Simulation summary

Formula  Symmetry  Functional  Remark  Energy of mixing from RuIn2 and RuPb2 in the P4/mmm structure [meV/atom]
Ru2InPb3  Fmmm  HSE06  doubtful: the cell and its end members may not have kept one structure  15.23